r2SCAN gives orthorhombic Ti₂Mn₂GeAs [Pmc2₁, #26] a net moment of 0.8 μB/atom.
r²SCANh predicts that monoclinic HgZn₃Be₈Se₁₂ [Cm, #8] has a net moment of 0.0 μB/atom.
r²SCAN+rVV10 predicts that rhombohedral NaGeB₃ [R3̄m, #166] has a net moment of 0.0 μB/atom.
r2SCAN gives SrB6O10 [P21] a net moment of 0.0 μB/atom.
r2SCAN gives monoclinic NaCu₂VO₄ [C2/c, #15] a net moment of 0.0 μB/atom.
PBEsol predicts that tetragonal HfNi₆Pt₄ZnAl₈ [I4/mmm, #139] has a net moment of 0.0 μB/atom.
r2SCAN predicts that orthorhombic Ba₂Sc₄Os₂SnGe [Pmma, #51] has a net moment of 0.0 μB/atom.
r2SCAN gives tetragonal Ho₅Si₂B₈ [P4/mbm, #127] (remark: 4f moments left out) a net moment of 0.0 μB/atom.
r2SCAN predicts that monoclinic ordered In₁.₅Al₀.₅O₃ [Cm, #8] has a net moment of 0.0 μB/atom.
PBEsol predicts that orthorhombic Sc₆HfZr₂ [Amm2, #38] has a net moment of 0.0 μB/atom.
HSE06 predicts that hexagonal Gd₃LuMgSi₃O₁₃ [P6₃, #173] (remark: the magnetic order is undecided) has a net moment of 0.3 μB/atom.
r²SCAN+rVV10 predicts that beta-mercury(II) sulfide [F4̄3m, #216] has a net moment of 0.0 μB/atom.
r2SCAN predicts that tetragonal silver tetrachloropalladate(II) [P4/ncc, #130] has a net moment of 0.0 μB/atom.
PBEsol predicts that orthorhombic YNiAl [Pnma, #62] has a net moment of 0.0 μB/atom.
r2SCAN predicts that LiSrLa3ZnSb2O12 [Pc] has a net moment of 0.0 μB/atom.
r2SCAN predicts that Ca2As2O7 [C2] has a net moment of 0.0 μB/atom.
BEEF-vdW gives Tb6Mg23 [Fm-3m] (remark: 4f moments left out) a net moment of 0.0 μB/atom.
r2SCAN predicts that LaRhAs [I41md] has a net moment of 0.0 μB/atom.
r2SCAN gives trigonal Ti₃B₅O [P3̄m1, #164] (remark: the magnetic order is undecided) a net moment of 0.0 μB/atom.
r²SCAN+rVV10 gives rhombohedral ordered Mg₀.₅Cd₀.₅S [R3̄m, #166] a net moment of 0.0 μB/atom.
r2SCAN gives rhombohedral Sn₃WO₆ [R3̄m, #166] a net moment of 0.0 μB/atom.
r2SCAN predicts that Ag2Be3O4 [R-3m] has a net moment of 0.0 μB/atom.
r²SCAN+rVV10 predicts that monoclinic B₅As₃S₃ [Cc, #9] has a net moment of 0.0 μB/atom.
r2SCAN gives monoclinic Nd₂Re₃B₆ [C2/c, #15] (remark: 4f moments left out) a net moment of 0.0 μB/atom.